Crystal	Symmetry	System	Functional	Remark	Result
Mg3CdTe4	P-43m, cubic	Ru interstitial (Ru_i), an ordered alloy	hybrid DFT (HSE06)	a lower state may be missing; spin-orbit coupling matters here, and is left out; less sure for a partly filled d or f shell; the host's gap may be too narrow; this method missed its lab check	double donor level (2+/+) above Ev 0.39 eV; double donor level (2+/+) below Ec 2.37 eV; donor level (+/0) above Ev 1.59 eV; donor level (+/0) below Ec 1.16 eV; acceptor level (0/-) above Ev 2.57 eV; acceptor level (0/-) below Ec 0.18 eV
C	Fd-3m	Ru on C's site, charge +1, spin 1/2, about D2d symmetry, nucleus: C with 3 C at 1.51 to 1.52 Å and 1 Ru at 1.82 Å, 1.82 Å from the atom with the most spin, mean of 4 alike	hybrid DFT (HSE06)	-	¹³C Fermi contact term a -14.1 MHz; anisotropic ¹³C HFC A_aniso (A∥ = A_iso + 2A_aniso) 1.35 MHz; local spin population from Voronoi analysis 0.005 electrons; site-projected net spin of s character (PAW sphere) -0.002 electrons; atomic p spin population ρp (PAW sphere) -0.010 electrons